Simulation summary

V3CN2 [Amm2]
functional: PBEsol
mean atomic volume: 9.2 Å^3/atom